First-principles data

crystal & case & functional & remark & intensity-weighted centroid of the harmonic frequencies [1/cm] \\
\hline
(101) surface of α-cristobalite SiO2 with 4.9 Q³ silanols/nm² & band of the bend of CH bonded to two C and Ru (mixed with the skeletal bend at CH bonded to two C and Ru; the 6th highest in wavenumber of 6 such; 5 modes per cell) at the reacting site before the step O-Ru(C5H5)(CO)2* + H2O → O-Ru(OH)(CO)2* + CpH (earlier: RuCpEt(CO)2 binds at O-H and loses Et as C2H6), cell covering 1.6 square nanometres & GGA-PBEsol & such values missed their lab check in r2SCAN+rVV10 & 815 \\